{"compound": "B₆P₅As", "space_group": "Cm", "method": "GGA-PBEsol", "remark": "doubtful", "electron effective mass [electron masses]": 0.31}